First-principles data

formula	symmetry	method	result
BaAcGaS4	P21/m	r2SCAN+rVV10	hole effective mass along [010] 0.24 m₀; valence-band hole effective mass at an angle of 5° to a 3.0 m₀; effective mass of holes at 5° to the ab-plane normal 6.1 m₀
Pt2RhSi	C2/m	r²SCAN	average net Bader charge per Pt atom -0.63 e; average net Bader charge per Rh atom -0.27 e; average net Bader charge per Si atom 1.53 e
LiSr3In2	P-3m1	r²SCAN	formation energy from the elements -0.40 eV per atom
MoIrZn2	P4mm	r²SCAN	Mo 4d projected DOS at the Fermi level (states/eV per Mo atom) 0.81; Ir 5d projected DOS at the Fermi level (states/eV per Ir atom) 0.33; Zn 3d projected DOS at the Fermi level (states/eV per Zn atom) 0.010